Calculated properties

According to r2SCAN, KHf5Ta3Sb4S24 in P312 has a G-modulus of 12 GPa and a tensile modulus of 29 GPa. At the r2SCAN level, La7PmBi7O29(IO3) in P1 (remark: 4f moments left out) shows a net magnetization of 0.0 μ_B/atom. According to r2SCAN+rVV10, the (0 0 1) surface plane of B2 O4 Ra1 in No. 12 has an E_vac − E_VBM of 5.3 eV. According to r2SCAN, the (100) surface of RhSbSe in P213 has a surface energy σ of 1.0 J/m^2. According to r2SCAN, Co1 Mn3 O7 Zn3 in No. 173 has a maximum local magnetic moment of 3.92 Bohr magnetons, a saturation magnetisation μ_0M_s of 0.00 T and a lowest energy among non-FM spin configurations, referenced to FM of -129 meV per magnetic atom. At the r2SCAN+rVV10 level, the (0 1 0) surface plane of ordered LiGa₀.₅Al₀.₅TeSe in No. 7 (against: water) shows an E_vac − E_VBM (semilocal DFT) of 5.97 eV and an E_vac − E_CBM (semilocal DFT) of 3.62 eV. At the r2SCAN level, Nb1 Os1 in No. 123 shows a G-modulus of 82 GPa and a tensile modulus of 224 GPa. According to HSE06, Ba3 O13 V4 in No. 15 has a net magnetization of 0.0 μ_B/atom. According to r2SCAN, the (1 1 6) surface plane of P3 Pt7 Sc1 Y2 in No. 119 has an electron work function of 4.4 eV. At the HSE06 level, O10 Ta3 Tl3 in No. 141 shows a calculated smallest direct band-gap energy E_g,dir of 1.25 eV and a calculated band gap with SOC of 0.99 eV. According to r2SCAN+rVV10, Ag1 Ba1 P1 in No. 194 has a ΔH_f of -0.9 eV per atom. At the PBE0 level, F2 Hf1 La2 O8 Si2 in No. 2 shows a ΔH_f of -3.5 eV per atom.